HfZn2Si [P4/mmm] by GGA-PBEsol -> compression modulus 125 GPa
2H-NbSe2 [P63/mmc] by r²SCAN -> density of states N(E) averaged over approximately E_F ± 0.2 eV 0.928 states/eV per atom
SrLi2GeS2Se2 [C2], -2% (001) biaxial strain by r²SCAN -> average volume per atom 22.1 Å^3/atom
Sc2CuAl3 [Cm], constrained to the Y2CuAl3 lattice by r²SCAN -> mean nearest-neighbour distance 2.707 Å, average of the 16 shortest interatomic distances from the Sc site 3.315 Å